First-principles data

| Compound | Symmetry | Case | Theory | Result |
|---|---|---|---|---|
| tetragonal lutetium hafnium nitride LuHfN2 | I41/amd | spin-orbit: if heavy | Eliashberg theory (on r2SCAN's linear response, with PBEsol's spin-orbit correction) | clean-limit coherence length (r2SCAN, with any SOC correction) 267 nm; relative width of the superconducting gap distribution on the Fermi surface in r2SCAN, with any spin-orbit coupling correction 41 %; electron–phonon coupling constant times mean square phonon energy (r2SCAN, including any spin–orbit correction) 918 meV² |
| orthorhombic lithium cadmium gallium oxide Li2CdGa2O5 | C222 | - | a calculation of effective masses (r2SCAN on HSE06's structure, without spin-orbit coupling) | absolute CBM offset between spin channels 0.00 eV; splitting between the lowest and next conduction bands at the conduction band minimum 2.63 eV; smallest separation ΔE_min to the next band for near-edge hole states 0.01 eV; minimum eigenvalue of the hole effective-mass tensor 3.43 m₀; hole effective mass in the heaviest direction 15.92 m₀; abs(Ev↑ − Ev↓) 0.00 eV |
| trigonal Sb6Te2Se | P-3m1 | - | r2SCAN+rVV10, from the elastic constants | longitudinal sound velocity vl (polycrystalline average) 2.80 km/s; vt (polycrystal) 1.61 km/s; Debye characteristic temperature from elastic data 158 K |
| tetragonal magnesium cadmium sulfide Mg4CdS5 | I-4m2 | - | r²SCAN | elastic shear modulus 20 GPa; E 54 GPa |